| Crystal | Symmetry | Case | Method | Remark | Result |
|---|---|---|---|---|---|
| CaZn₅ | P6/mmm, no. 191 | - | PBEsol | - | density of states within about 0.2 eV of the Fermi level 0.317 states/eV per atom |
| Mn3Co | P4/mmm | +2% biaxial strain in the (001) plane | PBE | doubtful | density of states within about 0.2 eV of the Fermi level 0.925 states/eV per atom; mean Fermi velocity 2.178 10⁵ m/s; spin polarisation near the Fermi level 62.42 %; largest spin moment on one atom 2.858 μB; energy relative to the unstrained cell 7.138 meV/atom; mean in-plane stress, positive in tension 5.021 GPa |
| ordered Sn₀.₃₇₅Si₀.₆₂₅ | R3m, no. 160 | (0001) plane strained biaxially by +1% | PBE | doubtful | density of states within about 0.2 eV of the Fermi level 0.027 states/eV per atom |
| Sr2CdTeS6 | I4/m | - | rSCAN | - | density of states within about 0.2 eV of the Fermi level 0.152 states/eV per atom |
| CoNi3B2 | Fmm2 | +1.5% biaxial strain in the (001) plane, other dimensions held | LDA | - | density of states within about 0.2 eV of the Fermi level 0.766 states/eV per atom; spin polarisation near the Fermi level -15.19 %; largest spin moment on one atom 0.587 μB |
| MnZnPd₂ | Pmmm, no. 47 | same cell size and shape as MnCoPd₂ | PBE | - | density of states within about 0.2 eV of the Fermi level 0.325 states/eV per atom; mean Fermi velocity 6.983 10⁵ m/s; spin polarisation near the Fermi level -14.96 %; largest spin moment on one atom 3.817 μB |
| B2 YCu | - | under 2 GPa pressure | PBEsol | - | density of states within about 0.2 eV of the Fermi level 0.575 states/eV per atom; mean Fermi velocity 5.908 10⁵ m/s; Drude plasma energy (mean over directions) 5.311 eV; resistivity times mean free path, ρλ (mean over directions) 10.92 10⁻¹⁶ Ω m² |
| Sc₂PCl | Fmmm, no. 69 | under 9 GPa pressure | LDA (VWN) | - | density of states within about 0.2 eV of the Fermi level 0.606 states/eV per atom |
| delta′-NbN | P63/mmc | +1% biaxial strain in the (0001) plane, other dimensions held | PBE | - | density of states within about 0.2 eV of the Fermi level 0.210 states/eV per atom; mean Fermi velocity 4.679 10⁵ m/s; energy relative to the unstrained cell 5.165 meV/atom; mean in-plane stress, positive in tension 7.380 GPa |
| ThSbSe | P4/nmm, no. 129 | - | AM05 | - | density of states within about 0.2 eV of the Fermi level 0.425 states/eV per atom |
| cubic CaVO3 | Pm-3m | at 9 GPa | LDA | - | density of states within about 0.2 eV of the Fermi level 0.269 states/eV per atom |
| Ba₂BiNbO₆ | P4/mmm, no. 123 | under 4 GPa pressure | r2SCAN | - | density of states within about 0.2 eV of the Fermi level 0.124 states/eV per atom |